First-principles data

Task: estimate the r2SCAN+rVV10 result for C16H22Cl6F2N2Sn (P-1).
Answer: field gradient Vzz (F) 27.3 ×10²¹ V/m² and field gradient's asymmetry (F) 0.19

Q: What does r2SCAN+rVV10 give for the cerium silver iodide CeAgI₄ (P2/m)?
A: The volume is 38.6 Å³ per atom.